Calculated properties

| crystal | space group | system | method | H2O adsorption energy (HSE06) [eV] |
|---|---|---|---|---|
| Ruddlesden–Popper Sr3Ti2O7 | I4/mmm | (001) surface | the study of adsorption in HSE06 (starting from r2SCAN's structures) | -0.78 |
| Cu2FeSn3S8 | R-3m, #166 | (10-11) surface, slab: large | the study of adsorption in HSE06 (starting from r2SCAN+rVV10's structures) | -0.35 |